Within r2SCAN, substitutional Fe on the Ga site (site 2 of 3) in In<sub>2</sub>Ga<sub>3</sub>PAs<sub>4</sub> (#8) (1 of 9 replaced) (remark: doubtful) is found to have a substitution energy of 1.54 eV.
Within LDA, As substituting for Se (next to 3 Bi) in MnBi2Se2Te2 (P1) (1 in 8) (remark: doubtful: it includes the strain energy of another functional's geometry) is found to have a substitution energy of 0.83 eV.
Within PBE, Fe substituting for Os in orthorhombic OsB2 (Pmmn) (1 in 8) (remark: doubtful: it includes the strain energy of another functional's geometry) is found to have a substitution energy of -0.06 eV.
Substitutional Ge on the Si site (site 1 of 3) in SnSiC<sub>2</sub> (#156) (1 of 9 replaced) was studied in PBE (remark: doubtful: it includes the strain energy of another functional's geometry), where its substitution energy equals 0.90 eV.
Within r2SCAN, substitutional Ga on the Al site (site 2 of 3) in MoAl<sub>2</sub> (#65) (1 of 36 replaced) is found to have a substitution energy of 0.29 eV.
Within vdW-DF2, substitutional Sn on the Al site in Al<sub>3</sub>V<sub>3</sub>N<sub>8</sub> (#146) (1 of 6 replaced) (remark: doubtful: it includes the strain energy of another functional's geometry) is found to have a substitution energy of 4.49 eV.
Substitutional Ni on the Co site in ZrCo<sub>2</sub> (#227) (1 of 16 replaced) was studied in SevenNet-0 (machine-learned potential), where its substitution energy equals -0.20 eV.
Within SCAN, V substituting for Ti in geikielite (MgTiO3) (R-3) (1 in 8) (remark: doubtful: it includes the strain energy of another functional's geometry) is found to have a substitution energy of 2.45 eV.
Substitutional Ta on the Zr site in HfZrMo<sub>4</sub> (#216) (1 of 4 replaced) was studied in optB88-vdW (remark: doubtful: it includes the strain energy of another functional's geometry), where its substitution energy equals 0.57 eV.
Within r2SCAN, substitutional B on the C site (next to 5 Ti and 1 Zr) in TiZrCN (#99) (1 of 8 replaced) is found to have a substitution energy of 0.90 eV.
Substitutional Cl on the O site in antiperovskite Ca<sub>3</sub>PbO (1 of 7 replaced) was studied in r2SCAN, where its substitution energy equals 4.04 eV.
Substitutional Ge on the Ga site (next to 1 Ga and 3 Se) in Ga<sub>2</sub>SeS (#187) (1 of 16 replaced) was studied in LDA (remark: doubtful: it includes the strain energy of another functional's geometry), where its substitution energy equals 1.60 eV.
Br substituting for S (next to 3 Re) in SnReS4 (P-6m2) (1 in 16) was studied in PBE+D3(BJ), where its substitution energy equals 1.25 eV.
Within PBEsol, In substituting for Al in AlSb (F-43m) (1 in 16) is found to have a substitution energy of 0.11 eV.
Substitutional Zn on the Ga site in GaS (#166) (1 of 14 replaced) was studied in vdW-DF-C09 (remark: doubtful: it includes the strain energy of another functional's geometry), where its substitution energy equals 0.94 eV.
P substituting for C in TiTaC2 (R-3m) (1 in 14) was studied in PET-OMat-S (machine-learned potential), where its substitution energy equals 1.44 eV.
Within PBEsol, Ga substituting for Zn in ilmenite-type ZnSnO3 (R-3) (1 in 8) is found to have a substitution energy of -0.16 eV.
Within PBEsol, substitutional Sb on the Si site (site 2 of 5) in GeSi<sub>5</sub> (#12) (1 of 30 replaced) (remark: doubtful) is found to have a substitution energy of 0.78 eV.
Substitutional O on the N site (next to 2 Hf and 4 Sc) in HfSc<sub>3</sub>N<sub>4</sub> (#221) (1 of 16 replaced) was studied in PBE, where its substitution energy equals -2.09 eV.
Within SevenNet-l3i5 (machine-learned potential), substitutional Sb on the Ag site in sylvanite AuAgTe<sub>4</sub> (1 of 4 replaced) (remark: doubtful: it relaxed to a cell whose proportions differ from the given one's by over 8%) is found to have a substitution energy of 0.28 eV.
Within r2SCAN, substitutional Zn on the Li site in LiSr<sub>3</sub>SbO<sub>6</sub> (#167) (1 of 4 replaced) is found to have a substitution energy of 3.89 eV.
Cu substituting for Ni in NiS (R-3m) (1 in 14) was studied in PW91 (remark: doubtful: it includes the strain energy of another functional's geometry), where its substitution energy equals 0.15 eV.
Mg substituting for Ga in LiPtGa2 (Fm-3m) (1 in 16) was studied in AM05 (remark: doubtful: it includes the strain energy of another functional's geometry), where its substitution energy equals -0.11 eV.
Within PBE, substitutional N on the O site in a sheet of YOI (1 of 8 replaced) (remark: doubtful: it includes the strain energy of another functional's geometry) is found to have a substitution energy of 5.37 eV.